## titanium aluminum silicide Ti₃AlSi [Pm-3m]
PET-MAD-S 1.6 (machine-learned potential) results
shear modulus (Hill average): 41.70 GPa
Young's modulus (Hill average): 110.9 GPa
elastic constant C11: 281.3 GPa
elastic constant C12: 21.72 GPa
elastic constant C44: 14.64 GPa
Poisson's ratio (Hill average): 0.329

## Ni-Co-Al compound NiCoAl₅ [R3m]
PET-OMat-S (machine-learned potential) results
shear modulus (Hill average): 33.82 GPa
Young's modulus (Hill average): 91.83 GPa
elastic constant C11: 160.6 GPa
elastic constant C12: 82.63 GPa
elastic constant C13: 81.30 GPa
elastic constant C33: 155.2 GPa

## titanium cobalt lead silicide Ti₃Co₃PbSi₂ [P-62m]
MACE-MPA-0 (machine-learned potential) results
shear modulus (Hill average): 44.29 GPa
Young's modulus (Hill average): 119.6 GPa
elastic constant C11: 162.8 GPa
elastic constant C12: 92.90 GPa
elastic constant C13: 135.2 GPa
elastic constant C33: 198.2 GPa

## hafnium titanium nitride Hf₄Ti₃N₇ [C2/m]
PET-OMAD-S (machine-learned potential) results
shear modulus (Hill average): 153.4 GPa
Young's modulus (Hill average): 384.2 GPa
Poisson's ratio (Hill average): 0.252
longitudinal speed of sound in a polycrystal: 6.571 km/s
transverse speed of sound in a polycrystal: 3.783 km/s
elastic Debye temperature: 569.8 K

## Hf2MoNbN4 [P-6m2]
PET-MAD-S 1.6 (machine-learned potential) results
shear modulus (Hill average): 165.9 GPa
Young's modulus (Hill average): 405.7 GPa
elastic constant C11: 472.5 GPa
elastic constant C12: 162.6 GPa
elastic constant C13: 97.32 GPa
elastic constant C33: 532.7 GPa

## CuPt-ordered AlGaAs2 [R3m]
DFT-PBEsol results
shear modulus (Hill average): 40.41 GPa
Young's modulus (Hill average): 102.0 GPa
energy relative to the Pmn21 structure: -8.55 meV/atom

## CdCrMnO4 [C2/c]
PET-OMat-S (machine-learned potential) results
shear modulus (Hill average): 47.83 GPa
Young's modulus (Hill average): 129.2 GPa
Poisson's ratio (Hill average): 0.350
longitudinal speed of sound in a polycrystal: 6.145 km/s
transverse speed of sound in a polycrystal: 2.951 km/s
elastic Debye temperature: 428.6 K

## ordered CdSe₀.₂₅S₀.₂₅Te₀.₅ [P2/m]
MACE-MPA-0 (machine-learned potential) results
shear modulus (Hill average): 19.24 GPa
Young's modulus (Hill average): 50.86 GPa
Poisson's ratio (Hill average): 0.322
longitudinal speed of sound in a polycrystal: 3.325 km/s
transverse speed of sound in a polycrystal: 1.703 km/s
elastic Debye temperature: 192.9 K